CuNi2Se4 (C2/m, no. 12), at the lattice parameters of CuFe2Se4 by r2SCAN+rVV10 => mean density of states in a window of roughly ±0.2 eV centred on E_F 0.596 states/eV per atom
AuCl3 (P21/c) by HSE06@PBE => calculated E_g (direct) 2.560 eV